{"formula": "Fr2NbAt6", "sg": "I4/mmm", "xc": "r2SCAN+rVV10", "conduction-band effective mass [m_e]": 1.70}
{"formula": "MgNbRuIn", "sg": "F-43m", "xc": "r2SCAN meta-GGA", "conduction-band effective mass [m_e]": 0.56}
{"formula": "FeBr2·4H2O", "sg": "P21/c", "xc": "r2SCAN+U+rVV10", "conduction-band effective mass [m_e]": 27.00}
{"formula": "BeThN2", "sg": "Cmcm", "xc": "r2SCAN meta-GGA", "conduction-band effective mass [m_e]": 0.47}
{"formula": "C2H5FeN2O3S", "sg": "C2/c", "xc": "r2SCAN+rVV10", "conduction-band effective mass [m_e]": 22.00}
{"formula": "Na3PS3", "sg": "P213", "xc": "r2SCAN meta-GGA", "conduction-band effective mass [m_e]": 2.50}
{"formula": "NaTl2ScCl6", "sg": "P21/c", "xc": "r2SCAN+rVV10", "conduction-band effective mass [m_e]": 4.50}
{"formula": "KZrSnF7", "sg": "Pmna", "xc": "r2SCAN meta-GGA", "conduction-band effective mass [m_e]": 12.00}
{"formula": "Fr2AgInF6", "sg": "Fm-3m", "xc": "r2SCAN meta-GGA", "conduction-band effective mass [m_e]": 0.41}
{"formula": "ZnAu2(SO4)4", "sg": "Fdd2", "xc": "r2SCAN meta-GGA", "conduction-band effective mass [m_e]": 11.00}
{"formula": "C12H14AgF6N6P", "sg": "C2/c", "xc": "r2SCAN+rVV10", "conduction-band effective mass [m_e]": 5.10}
{"formula": "Li5UO5", "sg": "C2/m", "xc": "r2SCAN+U", "conduction-band effective mass [m_e]": 4.80}
{"formula": "monoclinic K3Fe(CN)6", "sg": "P21/c", "xc": "r2SCAN meta-GGA", "conduction-band effective mass [m_e]": 26.00}
{"formula": "LiCe5S8", "sg": "I-4", "xc": "r2SCAN meta-GGA", "conduction-band effective mass [m_e]": 18.00}
{"formula": "SrSnF6", "sg": "Fm-3m", "xc": "r2SCAN meta-GGA", "conduction-band effective mass [m_e]": 0.74}
{"formula": "C16H13NO", "sg": "P-1", "xc": "r2SCAN+rVV10", "conduction-band effective mass [m_e]": 2.70}
{"formula": "SrCa7Mn5Ti3O24", "sg": "Cm", "xc": "r2SCAN+U", "conduction-band effective mass [m_e]": 0.69}
{"formula": "FeSb4", "sg": "C2221", "xc": "r2SCAN meta-GGA", "conduction-band effective mass [m_e]": 1.10}
{"formula": "Y2TiTe4", "sg": "C2/m", "xc": "r2SCAN+rVV10", "conduction-band effective mass [m_e]": 1.00}
{"formula": "CaEuH2Cl2", "sg": "P4mm", "xc": "r2SCAN meta-GGA", "conduction-band effective mass [m_e]": 0.69}
{"formula": "Cs2Rb3AuP2", "sg": "P63/mmc", "xc": "r2SCAN+rVV10", "conduction-band effective mass [m_e]": 0.37}
{"formula": "Sr2SiSe4", "sg": "Pnma", "xc": "r2SCAN+rVV10", "conduction-band effective mass [m_e]": 0.95}
{"formula": "alpha-copper niobate", "xc": "r2SCAN meta-GGA", "conduction-band effective mass [m_e]": 10.00}
{"formula": "lead hexathiohypodiphosphate", "sg": "P21/c", "xc": "r2SCAN meta-GGA", "conduction-band effective mass [m_e]": 0.73}
{"formula": "NdZnSbO", "sg": "P4/nmm", "xc": "r2SCAN meta-GGA", "conduction-band effective mass [m_e]": 0.20}
{"formula": "Y2UO6", "sg": "Immm", "xc": "r2SCAN meta-GGA", "conduction-band effective mass [m_e]": 3.70}
{"formula": "Tl3Tm2BiSe6", "sg": "C2/m", "xc": "r2SCAN+rVV10", "conduction-band effective mass [m_e]": 0.27}
{"formula": "C13H13NOSe", "sg": "P-1", "xc": "r2SCAN+rVV10", "conduction-band effective mass [m_e]": 20.00}
{"formula": "Fr2EuP2O7", "sg": "C2/c", "xc": "r2SCAN meta-GGA", "conduction-band effective mass [m_e]": 0.41}
{"formula": "DyPaS4", "sg": "P2/m", "xc": "r2SCAN+rVV10", "conduction-band effective mass [m_e]": 4.40}
{"formula": "Na2Mo4O13", "sg": "P-1", "xc": "r2SCAN meta-GGA", "conduction-band effective mass [m_e]": 1.90}
{"formula": "PtSnSe4", "sg": "P2/m", "xc": "r2SCAN+rVV10", "conduction-band effective mass [m_e]": 0.59}